compound	system	functional	remark	electric quadrupole coupling constant C_Q of the O-17 nucleus [MHz]	asymmetry parameter of the nuclear quadrupole interaction
amorphous InGaZnO4 (cooled at 270 K/ps)	O atom (bonded to 2 In and 2 Zn; 3.94 Å from the defect) at interstitial H (charge +1; as a hydroxyl; nearest metals Zn at 2.3 Å, In at 2.6 Å, Ga at 2.6 Å, Zn at 2.7 Å and In at 3.0 Å)	r2SCAN	such values missed their lab check; a learned potential made the glass	-1.58	0.74